Simulation summary

Q: What does r²SCAN give for Ni2ZrGe (P63/mmc)?
A: The root-mean-square Fermi velocity is 3.35 10⁵ m/s, the plasma frequency along a is 4.14 eV, the plasma frequency along b is 4.14 eV and the plasma frequency along c is 2.08 eV.

Task: estimate the r²SCAN result for Be2C (Fm-3m).
Answer: bulk modulus 207 GPa

Task: estimate the an optimally tuned hybrid (PBE-based, with a spin-orbit correction) result for ScYN₂ (#166).
Answer: calculated excess of the least direct gap over the band gap, by the optimally tuned hybrid 0.70 eV

Q: What does r²SCAN give for the (1 1 1) face of MoV₇La₈O₃₂ (#1)?
A: The surface energy is 0.5 J/m2.

Q: What does r2SCAN+rVV10 give for the (0001) face of Be₁₇Mg₂ (#166)?
A: The surface energy is 2.0 J/m2.

Task: estimate the HSE06 result for Nb₂Ti₃Fe₃Li₄O₁₆ (#1).
Answer: calculated least direct gap 1.68 eV

Q: What does r²SCAN give for the (103) surface of ZrMoMn (Imma) (remark: on (103), next to Mo and Zr)?
A: The barrier to splitting adsorbed H2 in r2SCAN is 0.02 eV and the transition-state energy for splitting H2 in r2SCAN is -0.40 eV.

Q: What does r²SCAN give for the (101̄2) face of CoMnGe (#186)?
A: The adsorption energy of whole NH3 in r2SCAN is -0.85 eV.

Task: estimate the r²SCAN result for Re₂SrO₈ (#164).
Answer: formation energy -2.2 eV/atom

Q: What does the study of adsorption in HSE06+D4 (starting from r2SCAN's structures) give for the (0 0 1) face of TaAlO₃ (#12)?
A: The adsorption energy of H by HSE06+D4 is -0.88 eV.

Q: What does r²SCAN give for Co₄Mn₃Ge (#229)?
A: The largest atomic moment is 3.10 μB, the magnetisation is 1.65 T, the size of the spin polarisation at Fermi level is 93 % and the lead of parallel spins over the best other order is 80 meV per magnetic atom.

Task: estimate the r²SCAN result for interstitial gallium in Zr₅C₃N₂ (#166).
Answer: binding energy of one added Ga atom -6.94 eV, volume that one added Ga atom takes up 17.1 Å³ and change of the cell's net moment with one Ga atom added 0.00 μB

Q: What does r²SCAN give for the (112) surface of Ba2In7Ge (P-4m2)?
A: The adsorption energy of whole H2O in r2SCAN is -0.66 eV.

Task: estimate the r²SCAN result for Dy2Se3 (Fddd).
Answer: density 6.46 g/cm³ and energy above competing phases -92 meV/atom

Q: What does r2SCAN+U, scaled to measurement give for Mg₃TeO₆ (#146)?
A: The energy of Mn²⁺'s emission from r2SCAN+U is 1.82 eV.

Task: estimate the r²SCAN result for InRhSm (#189).
Answer: density 9.33 g/cm³, energy above competing phases 5 meV/atom and states at Fermi level 0.66 per eV per atom

Q: What does r²SCAN give for the (1 1 1̄) face of V₅TaC₄ (#12)?
A: The work function is 3.6 eV.

Task: estimate the r2SCAN+D4 result for the (0001) face of Nb₂CS₂ (#166).
Answer: work function 5.8 eV

Task: estimate the r²SCAN result for TaCa₂K₃O₆ (#12).
Answer: volume 15 Å³/atom

Q: What does r²SCAN give for ordered K₀.₅Na₀.₅Cl (#166)?
A: The bulk modulus is 23 GPa.

Task: estimate the r2SCAN+U result for Ti₂ZrO₆ (#1).
Answer: mass that the first step gives off as O2 3.8 %

Task: estimate the evGW0 from r2SCAN result for AlGeTe3 (P-31m).
Answer: least direct gap by evGW0 1.82 eV

Task: estimate the r²SCAN result for Ga₂Fe₆N (#123).
Answer: formation energy -0.1 eV/atom

Task: estimate the G0W0@r2SCAN result for SrTiP₂O₈ (#15).
Answer: calculated excess of the least direct gap over the band gap by G0W0, before the exciton 0.00 eV

Task: estimate the r2SCAN+rVV10 result for AlCdSbS (#160) (remark: no self-trapped carrier was found).
Answer: hole self-trapping energy 0.00 eV

Q: What does HSE06 give for Na₈Tl₇Ni₈BF₄₈ (#1)?
A: The volume is 14 Å³/atom.

Q: What does r²SCAN give for AuPd₆Fe (#123)?
A: The bulk modulus is 180 GPa.

Q: What does r2SCAN+rVV10 give for ordered Cs₀.₅Na₂.₅As (#71)?
A: The density is 2.54 g/cm³, the energy above competing phases is 33 meV/atom and the cohesive energy is 2.07 eV/atom.

Q: What does r²SCAN give for the (0 1 1) face of Ga₅Pd₂Sc₅ (#71)?
A: The surface energy is 1.3 J/m2.

Q: What does rev-vdW-DF2 give for Re₂ZnO₈ (#164)?
A: The formation energy is -1.7 eV/atom.

Task: estimate the a learned potential, on slabs that it relaxed and DFT didn't result for CoHoSi₂ (#63) (face: (0 1 0)).
Answer: mean surface energy of the equilibrium shape, from slabs that a learned potential relaxed and DFT didn't 1.77 J/m², share of the equilibrium shape on its main form of face, from slabs that a learned potential relaxed and DFT didn't 33 %, flatness of the equilibrium shape, from slabs that a learned potential relaxed and DFT didn't 1.014, elongation of the equilibrium shape, from slabs that a learned potential relaxed and DFT didn't 1.13, sphericity of the equilibrium shape, from slabs that a learned potential relaxed and DFT didn't 0.96 and share of the equilibrium shape on {010}, from slabs that a learned potential relaxed and DFT didn't 3 %

Task: estimate the r²SCAN result for Sc6Pd7Ga16 (Fm-3m).
Answer: shear modulus 38 GPa and Young's modulus 104 GPa